{"formula": "amorphous TiSi2O6", "case": "reaction Ti-O + NH3 → Ti-NH2 + H-O of one molecule with one Ti-O bond, at one 1.93 Å bond picked as typical, with the attacked Ti bonded to 5 O, and the leaving O to 3 Ti at angles of 92° and 128° to the bond", "xc": "PBE0-D3(BJ) on r²SCAN+rVV10 geometries", "remark": "a learned potential made the glass", "calculated gap of the cell at Γ (before the molecule comes) [eV]": 5.79, "calculated gap of the cell at Γ (with the molecule beside it, before it reacts) [eV]": 5.83, "calculated gap of the cell at Γ (at the transition state) [eV]": 5.16, "calculated gap of the cell at Γ (in the product) [eV]": 5.67}